DFT results

With PBEsol, we obtain for a Lu_{Ti} center (8-fold site) in Ti5Si3 (P63/mcm, No. 193) (1/20 substitution) an energy of substitution of 1.68 eV.
With HSE06, we obtain for an Au_{Ag} center in PtAg3 (Pm-3m, No. 221) (1/24 substitution) an energy of substitution of -0.09 eV.
Calculations on a P_{S} center in La6SbTe3S2 (C2/m, No. 12) (1/6 substitution) with HSE06 (remark: doubtful: it includes the strain energy of another functional's geometry) yield an energy of substitution of 0.67 eV.
With r²SCAN, we obtain for a Cd_{Sn} center in Pd2AuSn (P4/mmm, No. 123) (1/8 substitution) an energy of substitution of -0.57 eV.
Calculations on Ta substituting for Al (6-fold site) in Pt2Al3 (P-3m1) (1 in 18) with rev-vdW-DF2 (remark: doubtful: it includes the strain energy of another functional's geometry) yield an energy of substitution of 2.18 eV.
Calculations on a Te_{Se} center (next to 2 Cu and 2 Ge) in orthorhombic Cu2GeSe3 (Imm2, No. 44) (1/15 substitution) with r2SCAN+SOC (remark: doubtful: it includes the strain energy of another functional's geometry) yield an energy of substitution of 0.41 eV.
With r2SCAN+D4+SOC, we obtain for a Li_{Au} center in SrAu3Ag2 (P6/mmm, No. 191) (1/18 substitution) (remark: doubtful: it includes the strain energy of another functional's geometry) an energy of substitution of -0.22 eV.
With r2SCAN+D3(BJ), we obtain for an As_{Se} center (next to 1 Bi and 5 Sb) in Bi2Sb4Se3Te6 (P1, No. 1) (1/6 substitution) an energy of substitution of 1.16 eV.
With r²SCAN, we obtain for an Ag_{Sr} center in Sr2SnO4 (P42/ncm, No. 138) (1/8 substitution) an energy of substitution of 7.26 eV.
Calculations on an Ag_{Pt} center (next to 3 Ca, 4 Pt, 3 Sn and 1 Y) in CaYPt4Sn2 (P-6m2, No. 187) (1/16 substitution) with HSE06 yield an energy of substitution of 1.05 eV.
Calculations on Se substituting for N (site 2 of 3) in α-P3N5 (C2/c) (1 in 20) with LDA (remark: doubtful: it includes the strain energy of another functional's geometry) yield an energy of substitution of 5.14 eV.
With HSE06, we obtain for Ag substituting for Cu in WPt6Cu (P4/mmm) (1 in 4) (remark: doubtful: it includes the strain energy of another functional's geometry) an energy of substitution of 0.61 eV.
Calculations on a S_{Te} center (site 1 of 2) in mitrofanovite Pt3Te4 (R-3m, No. 166) (1/16 substitution) with optB88-vdW (remark: doubtful: it includes the strain energy of another functional's geometry) yield an energy of substitution of -0.06 eV.
With r2SCAN+rVV10, we obtain for a Pt_{Si} center in orthorhombic SiSe2 (1/12 substitution) (remark: doubtful: it includes the strain energy of another functional's geometry) an energy of substitution of 2.38 eV.
With PBEsol, we obtain for a Cu_{Mo} center in Cr3Si-type Mo3Sn (1/24 substitution) an energy of substitution of 1.29 eV.
With MACE-MPA-0 (machine-learned potential), we obtain for a Sc_{In} center in Pd5InSe (P4/mmm, No. 123) (1/4 substitution) an energy of substitution of -1.54 eV.
With r2SCAN+rVV10, we obtain for an As_{Si} center (site 2 of 3) in ordered Sn0.0625Ge0.75Si0.1875 (P3m1, No. 156) (1/9 substitution) (remark: doubtful: it includes the strain energy of another functional's geometry) an energy of substitution of 0.50 eV.
Calculations on Pt substituting for Ru in Nb4VRu (P4/mmm) (1 in 4) with r2SCAN+SOC yield an energy of substitution of -0.12 eV.
With HSE06, we obtain for a Cd_{Cu} center in Li5CuO4 (C2/m, No. 12) (1/7 substitution) an energy of substitution of 0.97 eV.
With r²SCAN, we obtain for a S_{Se} center in ZnIr2Se4 (I41/amd, No. 141) (1/16 substitution) an energy of substitution of -0.18 eV.
With PBEsol, we obtain for an Al_{Sn} center (next to 3 Ge and 1 Si) in Sn2Ge7Si3 (Cm, No. 8) (1/6 substitution) an energy of substitution of -0.12 eV.
Calculations on a Sc_{Ga} center in spinel ZnGa2O4 (Fd-3m, No. 227) (1/8 substitution) with HSE06 yield an energy of substitution of -3.90 eV.
Calculations on a B_{Al} center in In7AlAs3Sb5 (P3m1, No. 156) (1/4 substitution) with SOGGA (remark: doubtful: it includes the strain energy of another functional's geometry) yield an energy of substitution of 2.98 eV.
Calculations on Sr substituting for K in KLaO2 (P63/mmc) (1 in 8) with r2SCAN+D3(BJ)-ATM yield an energy of substitution of 0.26 eV.